First-principles data

crystal; space group; system; functional; remark; result
cubic BAs; F-43m; vacancy of As next to interstitial H, in its lowest form at each charge; HSE06; not checked against measurements; "minimum eigenvalue of the elastic dipole tensor P(q = +1), electron chemical potential at the VBM (positive for a defect that expands the host) 1.9 eV; second-largest principal value of the elastic dipole tensor P_ij at q = +1 with the Fermi level at the valence band edge (positive sign for expansion) 1.9 eV; P_1 in the +1 charge state for E_F = E_v (elastic dipole principal values ordered P_1 ≥ P_2 ≥ P_3, positive for dilatation of the crystal) 5.8 eV"
amorphous WO3 with 4.1 OH per nm² (a model of tungsten's native oxide); -; H2 adsorbed, 1.46 nm² cell; r2SCAN+rVV10; one patch of a glass that a learned potential made; "closest H···H contact between the adsorbed molecule and the surface 2.03 Å; adsorbate net charge from Bader analysis 0.01 e"
one Pb atom on a free-standing h-BN monolayer with a four-atom vacancy (one B atom plus its three nearest neighbors removed); -; -; HSE06+rVV10 on r2SCAN+rVV10 geometries; the same calculation in r2SCAN+rVV10 missed its lab check; "adsorption energy at the most stable site, relative to the isolated atom (positive = bound) 0.96 eV; energy relative to an adatom on the pristine sheet at its deepest site -0.45 eV"
a-HfO2 (6.7 OH/nm²); -; "reaction [C6H13S]* + Hf(NMe2)4 → NMe2* + [C6H13S]Hf(NMe2)3 (Hf(NMe2)4 = tetrakis(dimethylamido)hafnium) at a full inhibitor layer of hexanethiol (bound by HexSH + OH* → C6H13S* + H2O; 4.2 per nm²), surface cell area 1.19 nm², p = 10 Pa"; transition-state theory on r2SCAN+rVV10; "not checked against measurements; from a constrained structure, not a true saddle; one patch of a glass that a learned potential made; the constraint may raise the top; the products lie above the transition state; with estimated vibrations"; "base-10 logarithm of the Arrhenius A factor for reaction from the adsorbed precursor state in s⁻¹ at 250 °C 7.2; log10 of the rate constant from the adsorbed state in s⁻¹ at 250 °C -12.3"
180°-twisted HfS2 bilayer with AbC AcB stacking; -; site letters run upward, anions uppercase, external field D/ε0 measured along the upward normal, nuclei fixed, step = V_above − V_below in vacuum once the external field's own potential is taken out; LDA; not checked against measurements; "Δφ (D/ε_0 = -2 V/nm) -1837.2 mV; Δφ (D/ε_0 = -1 V/nm) -883.5 mV; Δφ (D/ε_0 = -0.4 V/nm) -311.3 mV; Δφ (D/ε_0 = 0 V/nm) 70.1 mV; Δφ (D/ε_0 = 0.4 V/nm) 451.7 mV; Δφ (D/ε_0 = 1 V/nm) 1024.0 mV"
gaseous CBr3⁻; -; singlet, anion of: tribromomethyl radical; ωB97X-D3(BJ); -; "harmonic vibrational frequency of mode 1 of 6 (ascending order) 141 cm⁻¹; harmonic vibrational frequency of mode 2 of 6 (ascending order) 141 cm⁻¹; harmonic vibrational frequency of mode 3 of 6 (ascending order) 192 cm⁻¹; harmonic vibrational frequency of mode 4 of 6 (ascending order) 493 cm⁻¹; harmonic vibrational frequency of mode 5 of 6 (ascending order) 516 cm⁻¹; harmonic vibrational frequency of mode 6 of 6 (ascending order) 516 cm⁻¹"
gaseous NiF⁻; -; triplet, anion of: nickel monofluoride; PBE0-D3(BJ)//ωB97X-D3(BJ); "the singlet is spin-contaminated, so the true gap is probably about twice this; a ground state's spin is unsure"; ΔE(triplet → singlet) excluding zero-point energy 0.27 eV
gas-phase reaction Y(iPr-amd)3 + H2O → Y(OH)(iPr-amd)2 + HiPr-amd; -; iPr-amd: N,N'-diisopropylacetamidinato; ωB97M-V//PBE0-D3(BJ); "not checked against measurements; the saddle lies below the separated products; the reactants first form a complex; the barrier from the reactants' complex may be much higher"; "ΔH‡ (298 K), one step, relative to separated reactants -48.6 kJ mol⁻¹; Gibbs free energy of activation at 298 K and 1 bar (one step, relative to separated reactants) 3 kJ mol⁻¹; Gibbs free energy of activation at 500 K and 1 bar (one step, relative to separated reactants) 37 kJ mol⁻¹; Gibbs free energy of activation at 700 K and 1 bar (one step, relative to separated reactants) 71 kJ mol⁻¹"
gamma2′-AuCd; -; -; RPBE; not checked against measurements; "Fermi surface area (both spin channels included) 31.6 Å⁻²; average carrier speed at the Fermi level 14.2 ×10⁵ m/s; g(E_F), electronic density of states per atom at the Fermi level 0.284 states/(eV atom)"
IGZO (InGaZnO4); P2/m, monoclinic; Si incorporated on the Ga sublattice adjacent to N incorporated on the O sublattice (Si_Ga–N_O), Ga and Zn ordered in rows, charge +2, C1 symmetry, local vibrational mode: the highest of 3, shared by the defect's N and Si; PBEsol at r2SCAN's lattice; its lab check passed, but had no case like this; harmonic wavenumber 892 cm⁻¹
O_i at the asymmetric Σ27 GB of fcc Rh, (1 -4 1)/(-11 -4 5), θ = 35.4°; -; ML-potential energy ranking 132 of 146 (1 = lowest energy), solute loading 1.09 atoms per nm²; RPBE; not checked against measurements; segregation energy relative to the most stable bulk Rh site (negative = bound) -0.10 eV
the gas-phase dissociative ionization e⁻ + BMeBr → BMe⁺ + Br + 2 e⁻; -; -; CCSD(T)//ωB97X-D3(BJ); not checked against measurements; thermodynamic threshold (T = 0 K) 12.01 eV
amorphous SiO2 with 4.1 OH per nm², carrying the product of Ru(chd)(CO)3 → Ru(chd)(CO)2* + CO; -; H2 adsorbed, in-plane cell area 1.45 nm²; r2SCAN+rVV10; "one patch of a glass that a learned potential made; the precursor's own reaction is doubtful; the slab has a lower form"; "nearest-neighbor distance from the molecule's H to surface O 2.86 Å; adsorbate net charge from Bader analysis 0.00 e"
reaction Ru(MeCp)2(g) + 5/2 (CH3)3CNH2(g) → Ru(s) + 39/4 C2H4(g) + 5/2 HCN(g); -; -; ωB97M(2) with measured sublimation enthalpies; the same calculation in ωB97M-V missed its lab check; ΔH_298K for the reaction 11.17 eV
gas-phase dissociative electron attachment e⁻ + WCp2H → WCpH + Cp⁻; -; -; r2SCAN-D4//ωB97X-D3(BJ); not checked against measurements; thermodynamic threshold (T = 0 K) 3.55 eV
gaseous Mg(NMe2)2; -; -; PBE0-D3(BJ); -; "total dipole moment 0.03 D; energy of the highest occupied molecular orbital -5.43 eV; computed HOMO–LUMO gap 4.47 eV; ZPVE 424.4 kJ mol⁻¹; standard entropy S° at 298 K 411 J/(mol K); harmonic wavenumber of the strongest infrared band 2933 cm⁻¹"